SOGGA run on (10-10)-oriented SrAgCu2Sb2 surface in P-3m1, 11.4 Å film finished: work function Φ = 4.34 eV
HISS run on (1 1 0)-oriented Sc2IrPt surface in P4/mmm, 6.8 Å film finished: work function Φ = 4.03 eV
DFT-PBEsol run on (1 0 0)-oriented W2P3 surface in C2/m, 10.4 Å film finished: work function Φ = 5.37 eV
MS-PBEl run on Ti4CSb2 in I4/mmm, (001) surface, 21.0 Å film finished: work function Φ = 3.59 eV
DFT (LDA) run on Zr3Te, (110)-oriented film, about 10 Å thick finished: work function Φ = 4.21 eV
DFT-PBEsol run on Au4In3Sb3 in P3m1, (11-20) surface, 4.6 Å film finished: work function Φ = 4.35 eV
HSE12 run on (1 1 0)-oriented YNb2Ru3 surface in P4/mmm, 4.4 Å film (remark: doubtful) finished: work function Φ = 3.97 eV
optB88-vdW run on (1 0 0)-oriented TiTa2Si2 surface in P4/mbm, 13.2 Å film finished: work function Φ = 4.49 eV
DFT (r2SCAN) run on (0 0 1)-oriented Ti3ZnAl surface in Cmcm, 7.8 Å film finished: work function Φ = 3.89 eV
DFT-PBEsol run on Heusler TiCo2Sn in Fm-3m, (110) surface, 4.2 Å film finished: work function Φ = 4.18 eV
DFT-PBEsol run on (1 0 0)-oriented La5NS4 surface in R-3m, 13.6 Å film finished: work function Φ = 3.52 eV
hybrid DFT (HSE06) run on (0 0 1)-oriented Mg2Y surface in I41/amd, 20.6 Å film finished: work function Φ = 2.94 eV
BEEF-vdW run on (0 0 1)-oriented BaNiSi surface in Cmce, 7.5 Å film finished: work function Φ = 4.08 eV
DFT (r2SCAN) run on (0 0 1)-oriented Nb2V2C3 surface in C2/m, 14.9 Å film finished: work function Φ = 3.77 eV
DFT-PBEsol run on BaSr2In3 in P4/mmm, (110) surface, 8.6 Å film finished: work function Φ = 3.17 eV
DFT-PBEsol run on ScNbSi in P4/nmm, (100) surface, 3.8 Å film finished: work function Φ = 3.40 eV